Calculated properties

At the r2SCAN level, Ba₂PtGa₇ in P4̄m2, tetragonal shows an electrons per atom (filled shells, Ga 4p) of 2.3 and a band centre from the Fermi level (filled shells, Ga 4p) of -3.21 eV.

At the r2SCAN level, Rb₃MnO₃ in P2₁/c, monoclinic shows a mean spins with what they induce (Mn) of 3.94 μB.

According to r²SCAN+rVV10, RbCaTmBr₆ in P3̄1c, trigonal has a formation energy of -2.17 eV/atom.

At the r2SCAN level, SrMgIn₃ in I4̄m2, tetragonal shows an interband ε2 (3 eV) of 18 and an interband ε2 (5 eV) of 3.6.

At the r2SCAN level, CaCuZnGe2 in I-4m2 shows a colour CIELAB (L*) of 72, a colour CIELAB (a*) of 1, a colour CIELAB (b*) of -5 and a colour CIELAB (C*) of 6.

At the r2SCAN level, MgNi₂RhB in P4/mmm, tetragonal shows a volume of 11.9 Å³/atom.

According to r2SCAN, ThCr2Si2-type PuCo₂Si₂ has a mean Bader charge (Pu) of 1.39 e, a mean Bader charge (Co) of -0.58 e and a mean Bader charge (Si) of -0.12 e.

According to r2SCAN, MgTiPtZn in F4̄3m, cubic has a bulk modulus of 140 GPa.

At the r2SCAN level, Sr₃Pt₂Sn₄ in C2/m, monoclinic shows a formation energy of -0.81 eV/atom.

According to r2SCAN, Y₃Si in Pnma, orthorhombic has an electrons per atom (filled shells, Y 4d) of 2.0, a band centre from the Fermi level (filled shells, Y 4d) of -1.30 eV, an electrons per atom (filled shells, Si 3p) of 3.3 and a band centre from the Fermi level (filled shells, Si 3p) of -2.19 eV.

According to HSE06, SmTbNBr₃ in C2/m, monoclinic (remark: 4f levels left out) has a calculated least direct gap of 3.28 eV.

At the r2SCAN level, eta-Nb₃Ni₂Si shows a nearest neighbours (Ni–Si) of 2.41 Å and a nearest neighbours (Nb–Ni) of 2.68 Å.

At the r2SCAN level, BaLaGa in P4/nmm shows an electrons per atom (filled shells, Ba 5p) of 5.9, a band centre from the Fermi level (filled shells, Ba 5p) of -14.25 eV, an electrons per atom (filled shells, La 5d) of 2.3, a band centre from the Fermi level (filled shells, La 5d) of -1.37 eV, an electrons per atom (filled shells, La 4f) of 0.1 and a band centre from the Fermi level (filled shells, La 4f) of -0.69 eV.

According to r2SCAN, SrY₂F₈ in C2, monoclinic has a mean Bader charge (Sr) of 1.75 e, a mean Bader charge (Y) of 2.41 e and a mean Bader charge (F) of -0.82 e.

According to r2SCAN, YCuGa3 in I-4m2 has an electrons per atom (filled shells, Ga 4p) of 2.4 and a band centre from the Fermi level (filled shells, Ga 4p) of -3.62 eV.

According to r²SCAN+U, CeBi₂O₄Te in P4/mmm, tetragonal has a nearest neighbours (Bi–O) of 2.31 Å, a nearest neighbours (Ce–O) of 2.39 Å and a nearest neighbours (Bi–Te) of 3.45 Å.